Simulation summary

Within BEEF-vdW on rescaled rev-vdW-DF2 geometries, Zn in place of one Ti atom 1.0 Å below the Si-terminated C49-TiSi2(021) surface (axes a < c < b, Zn relaxes off the site) (remark: the same calculation in rev-vdW-DF2 missed its lab check on pure metals; the real surface would probably be partly covered by its own adatoms) is found to have a Zn_Ti defect formation energy with chemical potentials from solid Zn and solid Ti of 2.10 eV.